Within harmonic transition-state theory on rev-vdW-DF2, the elementary step CCHCH2CO* + * → CCHCHCO* + H* on Ru(0001) (remark: this method missed its lab check on barriers) is found to have a lg(k_fwd/s⁻¹) at 200 °C of 10.9, a lg(k_fwd/s⁻¹) at 300 °C of 11.2, a lg(k_fwd/s⁻¹) at 400 °C of 11.5 and a common logarithm of the rate constant of the back reaction in s⁻¹ per site, at 300 °C and unit coverages of 6.5.
the reaction Rh(acac)3* → Rh(CH3C(O)CHC(CH2)O)(acac)2* + H* on Rh(111) precovered with 5.1 O per nm² (1.57 nm² cell, acac: acetylacetonate) was studied in harmonic transition-state theory on rev-vdW-DF2 (remark: this method missed its lab check on clean surfaces' barriers; may be too fast, as any rise to the separated fragments isn't counted), where its lg(k_fwd/s⁻¹) at 200 °C equals 10.3, its lg(k_fwd/s⁻¹) at 300 °C equals 10.8 and its lg(k_fwd/s⁻¹) at 400 °C equals 11.1.
Within harmonic transition-state theory on RPBE//rev-vdW-DF2, the reaction MoH2* → MoH* + H* on Mo(111) is found to have a lg(k_fwd/s⁻¹) at 200 °C of 10.2, a lg(k_fwd/s⁻¹) at 300 °C of 10.8, a lg(k_fwd/s⁻¹) at 400 °C of 11.2 and a common logarithm of the rate constant of the back reaction in s⁻¹ per site, at 300 °C and unit coverages of 11.4.
CO2* dissociation to CO* + O* on C/Ir(111) with 3.9 C atoms/nm² (surface cell area 1.03 nm²) was studied in harmonic transition-state theory on rev-vdW-DF2 (remark: this method missed its lab check on clean surfaces' barriers; the search may have missed a lower arrangement of the layer), where its lg(k_fwd/s⁻¹) at 200 °C equals 0.8, its lg(k_fwd/s⁻¹) at 300 °C equals 2.5, its lg(k_fwd/s⁻¹) at 400 °C equals 3.7, its common logarithm of the rate constant of the back reaction in s⁻¹ per site, at 300 °C and unit coverages equals 2.7 and its log10 of the unblocked reaction probability per gas-surface encounter at 300 °C (no blocking by the layer) equals -9.9.
the dissociation of adsorbed N2H4 into adsorbed NH2NH and H on the Hf/N-terminated HfN(100) surface was studied in harmonic transition-state theory on rev-vdW-DF2 (remark: this method missed its lab check on barriers; the program warned about an electronic state; the barrier may be too low, as DFT didn't follow the whole path), where its lg(k_fwd/s⁻¹) at 200 °C equals 7.0, its lg(k_fwd/s⁻¹) at 300 °C equals 8.0, its lg(k_fwd/s⁻¹) at 400 °C equals 8.7 and its common logarithm of the rate constant of the back reaction in s⁻¹ per site, at 300 °C and unit coverages equals -0.5.